Computed values

* Si(100)-(2×1), with one H on each dimer atom, band of the symmetric Si-Cl stretch of Cl bonded to Si (mixed with the motion of the slab's own bonds; Si-Si stretch of Si bonded to three Cl and Si; one mode per cell) at the reacting site after the step Si-H* + SiCl4 → Si-SiCl3* + HCl, 1.2 nm² cell: r2SCAN+rVV10 (remark: the product may have lower forms) mean internuclear distance r of the bonds taking part in the stretch 2.048 angstrom, Cartesian spring constant between the bonded atoms along the internuclear axis 14.5 eV/Å²
* alpha-cristobalite SiO2 (101) surface carrying 4.9 × 10¹⁴ single silanols/cm², band of the symmetric C-H stretch of CH3 bonded to O (2 modes per cell) at the reacting site after the step O-H* + Si(nPr)(OMe)3 → O-Si(nPr)(OMe)2* + MeOH, simulation cell of 1.6 nm²: r2SCAN+rVV10 (remark: the product may have lower forms) mean internuclear distance r of the bonds taking part in the stretch 1.093 angstrom, Cartesian spring constant between the bonded atoms along the internuclear axis 29.8 eV/Å²